DFT results

* indium at the Σ11 (113)[1-10] symmetric tilt boundary of body-centered cubic Mo, solute on the Mo site 1.3 Å away from the interface plane, boundary area of 0.99 nm² per solute atom: r2SCAN meta-GGA (remark: this method missed its lab check) segregation energy relative to a substitutional site in bulk Mo (negative = favorable segregation) -0.40 eV